Calculated properties

Compound & Case & Method & Remark & Change in peak tensile stress relative to the pristine grain boundary [%] \\
\hline
interstitially B-doped Σ9 (114)[1-10] symmetric tilt GB of bcc Mo & B boundary coverage Γ = 1/(0.21 nm²), extension normal to the boundary at 0 K with the in-plane lattice clamped, bicrystal with 36 sites, least width 4.5 Å and 14 Å between adjacent boundaries & PBEsol & not checked against measurements & 41.5 \\